Simulation summary

Within r2SCAN shifted to the HSE06 gap, orthorhombic Sr3P3O10Cl [No. 62] is found to have a refractive index at 589 nm for light polarized along a of 1.67, a RI at 589 nm (along b) of 1.65 and a refractive index nc at 589 nm of 1.65.
Within r2SCAN+rVV10 shifted to the HSE06 gap, tetragonal CsGdS4 [No. 125] is found to have an ordinary refractive index at 589 nm of 2.58 and a refractive index nc at 589 nm of 2.24.